DFT results

According to rev-vdW-DF2, Cl atom on the mixed Al/Ni-terminated NiAl(110) surface carrying 12.8 extra Al per nm² (slab cell with a surface area of 0.94 nm²) (remark: this method missed its lab check on clean surfaces; the surface itself rearranges) has a chemisorption or physisorption energy (negative if bound) of -3.85 eV and a change in adsorption energy relative to the clean surface (positive = weaker binding) of -0.53 eV.

At the optB88-vdW//rev-vdW-DF2 level, NiCl$_2$ on Ni/Si-terminated NiSi(111) with 2.6 preadsorbed H atoms/nm² (slab cell with a surface area of 1.16 nm²) (remark: the same calculation in rev-vdW-DF2 missed its lab check on clean surfaces; the layer rearranges into a higher form than its reference, and a lower one may exist; it may split as it lands) shows a chemisorption or physisorption energy (negative if bound) of -3.89 eV and a change in adsorption energy relative to the clean surface (positive = weaker binding) of 0.14 eV.

According to r2SCAN+rVV10, ZnEt2 adsorbed on bare tetragonal SrTiO3(001), TiO2-ended (intact molecule, surface coverage 0.83 nm^-2) (remark: not checked against measurements; the real surface's reconstruction is left out; at best metastable, as a reacted form is lower in r2SCAN+rVV10) has an E$_{slab}$+ads − E$_{slab}$ − E$_{ads}$,free of -1.64 eV.

According to rev-vdW-DF2, H$_2$O/Ir(100) (remark: this method missed its lab check) has a chemisorption or physisorption energy (negative if bound) of -0.56 eV.

At the r2SCAN+rVV10 level, Ru(acac)3 adsorbed on hydroxylated anatase TiO2(001), with 4.7 terminal OH per nm² (intact molecule, surface coverage 0.39 nm^-2) (remark: not checked against measurements; the gap nearly closes, so it's sensitive to the cell and method; the real surface's reconstruction is left out) shows an E$_{slab}$+ads − E$_{slab}$ − E$_{ads}$,free of -1.40 eV.

At the RPBE//rev-vdW-DF2 level, N2O adsorbed on Mo(110) precovered with 2.3 (Cp) per nm² (1.75 nm² cell) (remark: the same calculation in rev-vdW-DF2 missed its lab check on clean surfaces; an adsorbed state may be short-lived; it may split as it lands) shows a chemisorption or physisorption energy (negative if bound) of -1.96 eV.

At the optB88-vdW//rev-vdW-DF2 level, CH$_3$CH$_2$I on the methylcyclopentadienyl-modified Ru(0001) slab (initial MeCp surface density 1.9 per nm²) (slab cell with a surface area of 1.59 nm²) (remark: the same calculation in rev-vdW-DF2 missed its lab check on clean surfaces) shows a chemisorption or physisorption energy (negative if bound) of -1.21 eV.

According to rev-vdW-DF2//r2SCAN+rVV10, aniline adsorbed on bare Si(111), with adatoms and rest atoms (2×2) (coverage 0.65 per nm², intact) (remark: the same calculation in r2SCAN+rVV10 missed its lab check) has an E$_{slab}$+ads − E$_{slab}$ − E$_{ads}$,free of -1.10 eV.

According to r2SCAN+rVV10//rev-vdW-DF2, RuCp2 adsorbed on Al-terminated RuAl(100) precovered with 3.1 CH3CH(CH2)CH3 per nm² (slab cell with a surface area of 1.61 nm²) (remark: the same calculation in rev-vdW-DF2 missed its lab check on clean surfaces) has a chemisorption or physisorption energy (negative if bound) of -0.72 eV and a change in adsorption energy relative to the clean surface (positive = weaker binding) of -0.13 eV.

According to rev-vdW-DF2//r2SCAN+rVV10, EtOH adsorbed on AlN(10-10), with one NH2 on each top Al and one H on each top N (coverage 1.08 per nm², intact) (remark: not checked against measurements) has an E$_{slab}$+ads − E$_{slab}$ − E$_{ads}$,free of -0.57 eV.

According to r2SCAN+rVV10//rev-vdW-DF2, CH$_3$ on Rh(111) with 1.3 hfac nm⁻² preadsorbed (1.57 nm² cell, hfac: hexafluoroacetylacetonate) (remark: the same calculation in rev-vdW-DF2 missed its lab check on clean surfaces; the slab's lower magnetic state isn't used) has a chemisorption or physisorption energy (negative if bound) of -2.24 eV.

According to RPBE//rev-vdW-DF2, the MoCl$_5$ adsorbate on a tetragonal MoSi$_2$(112) slab with Si termination and a pre-existing Cl adlayer of 4.8 atoms nm⁻² (slab cell with a surface area of 1.24 nm²) (remark: the same calculation in rev-vdW-DF2 missed its lab check on clean surfaces; the surface itself rearranges; the layer rearranges into a higher form than its reference, and a lower one may exist; it may split as it lands) has a chemisorption or physisorption energy (negative if bound) of 1.62 eV.

According to rev-vdW-DF2, the HCl adsorbate on a tetragonal WSi$_2$(112) slab with Si termination and a pre-existing N adlayer of 7.2 atoms nm⁻² (slab cell with a surface area of 1.24 nm²) (remark: this method missed its lab check on clean surfaces; the surface itself rearranges; an adsorbed state may be short-lived) has a chemisorption or physisorption energy (negative if bound) of -0.31 eV and a change in adsorption energy relative to the clean surface (positive = weaker binding) of -0.04 eV.

At the optB88-vdW//rev-vdW-DF2 level, H$_2$ adsorbed on the Si-terminated NiSi$_2$(111) surface precovered with 13.0 Si atoms/nm² (slab cell with a surface area of 1.15 nm²) (remark: the same calculation in rev-vdW-DF2 missed its lab check on clean surfaces) shows a chemisorption or physisorption energy (negative if bound) of -0.09 eV and a change in adsorption energy relative to the clean surface (positive = weaker binding) of -0.03 eV.

At the r2SCAN+rVV10 level, WF6 adsorbed on bare amorphous Al2O3 (coverage 0.90 per nm², intact) (remark: not checked against measurements; partly dissociated, with a bond stretched by over 18%; one small patch, and a learned potential made the glass; at best metastable, as a reacted form is lower in r2SCAN+rVV10) shows an E$_{slab}$+ads − E$_{slab}$ − E$_{ads}$,free of -2.50 eV.

According to r2SCAN+rVV10//rev-vdW-DF2, adsorbed SiH$_3$N(CH$_3$)$_2$ on iPr-dad-precovered (0.6 nm⁻²) Co/Si-terminated CoSi(100) (1.56 nm² cell, iPr-dad: 1,4-diisopropyl-1,4-diazabutadiene) (remark: the same calculation in rev-vdW-DF2 missed its lab check on clean surfaces; it may split as it lands; the slab's lower magnetic state isn't used) has a chemisorption or physisorption energy (negative if bound) of -2.30 eV.